Formula; System; Theory; Remark; Result
near-interfacial aluminum vacancy in the Al₂O₃/Al₀.₂₅Ga₀.₇₅N(0001) system; Al₀.₂₅Ga₀.₇₅N side of interface 1, the Ga-face (0001) of Al₀.₂₅Ga₀.₇₅N facing Al₂O₃, 6.0 Å in, 4 N neighbours; TASK; "one site in one model; a metastable level in HSE06; a broken-symmetry spin state; the same calculation in HSE06 missed its lab check"; transition level above valence band of Al0.25Ga0.75N (+1/0) 0.21 eV
Ga on Si's site near the interface of Si3N4 on the polar faces of Al0.25Ga0.75N; 2.8 Å into the amorphous Si3N4 from interface 2, the N face, (000-1), of Al0.25Ga0.75N against Si3N4, at a site bonded to 4 N; HISS; "one site in one model; a metastable level in HSE06; involves a charge at which the stack's own anions bond to each other; not converged with the cell's size; the same calculation in HSE06 missed its lab check"; transition level above valence band of Al0.25Ga0.75N (+1/0) 2.58 eV
substitutional Al on the Si site near the interface of SiO₂ on the polar faces of Al₀.₂₅Ga₀.₇₅N; a-SiO₂/Al₀.₂₅Ga₀.₇₅N(0001̄) N-face, interface 2, 5.7 Å into the a-SiO₂, site bonded to 4 O; HISS; "one site in one model; includes a wider rearrangement of the stack; involves a charge at which the stack's own anions bond to each other; not converged with the cell's size; the same calculation in HSE06 missed its lab check"; transition level above valence band of Al0.25Ga0.75N (+2/0) 1.02 eV